First-principles data

| Crystal | Case | Functional | Remark | Al 2p3/2 XPS binding energy on the vacuum scale with single-line experimental calibration [eV] |
|---|---|---|---|---|
| (0001)-oriented α-Al2O3 with its surface hydroxylated to 15.3 bridging OH per nm² | surface Al atom (bonded to 6 O; 0.9 Å below the surface's top heavy atom; one of 7 alike) | HSE06 ΔSCF on r2SCAN+rVV10 geometries | its calibration, in a metal, may not carry over | 77.37 |